Computed values

## Na2Sr2Ti4VSi2O16(PO4) (C2)
r2SCAN, harmonic results
lowest optical phonon frequency ω_opt(Γ) in r2SCAN (< 0 if imaginary): 60 1/cm
highest q = 0 phonon frequency from the analytic part of the r2SCAN dynamical matrix: 1057 1/cm
ω_min at cell-doubling q-points (r2SCAN, negative if imaginary): 35 1/cm
softest unstable phonon frequency calculated with the r2SCAN functional (negative, or 0 if there is none): 0 1/cm
maximum phonon energy ħω_max (r²SCAN): 1077 1/cm
mode-averaged phonon frequency ω_avg from the r2SCAN meta-GGA: 416 1/cm

## AsCs8F21Hf4 (No. 150)
r2SCAN, harmonic results
lowest optical phonon frequency ω_opt(Γ) in r2SCAN (< 0 if imaginary): -34 1/cm
highest q = 0 phonon frequency from the analytic part of the r2SCAN dynamical matrix: 579 1/cm
ω_min at cell-doubling q-points (r2SCAN, negative if imaginary): -34 1/cm
softest unstable phonon frequency calculated with the r2SCAN functional (negative, or 0 if there is none): -34 1/cm
maximum phonon energy ħω_max (r²SCAN): 580 1/cm

## CuLuSi (No. 187)
r2SCAN, harmonic results
lowest optical phonon frequency ω_opt(Γ) in r2SCAN (< 0 if imaginary): 130 1/cm
highest q = 0 phonon frequency from the analytic part of the r2SCAN dynamical matrix: 352 1/cm
ω_min at cell-doubling q-points (r2SCAN, negative if imaginary): 37 1/cm
softest unstable phonon frequency calculated with the r2SCAN functional (negative, or 0 if there is none): 0 1/cm
maximum phonon energy ħω_max (r²SCAN): 369 1/cm
mode-averaged phonon frequency ω_avg from the r2SCAN meta-GGA: 178 1/cm

## ordered IrGe0.5Si0.5 (No. 26)
r2SCAN, harmonic results
lowest optical phonon frequency ω_opt(Γ) in r2SCAN (< 0 if imaginary): 71 1/cm
highest q = 0 phonon frequency from the analytic part of the r2SCAN dynamical matrix: 389 1/cm
ω_min at cell-doubling q-points (r2SCAN, negative if imaginary): 20 1/cm
softest unstable phonon frequency calculated with the r2SCAN functional (negative, or 0 if there is none): 0 1/cm
maximum phonon energy ħω_max (r²SCAN): 393 1/cm
mode-averaged phonon frequency ω_avg from the r2SCAN meta-GGA: 188 1/cm